| formula | space group | method | elastic stiffness constant C33 [GPa] | elastic stiffness constant C44 [GPa] | Voigt-Reuss-Hill Poisson ratio ν_VRH | vL (polycrystal) [km/s] | aggregate shear-wave velocity VS [km/s] | Debye temperature derived from elastic moduli [K] |
|---|---|---|---|---|---|---|---|---|
| LaAg2Al3 | P6/mmm | DFT-PBEsol | 181.7 | 58.63 | 0.254 | 5.155 | 2.962 | 364.7 |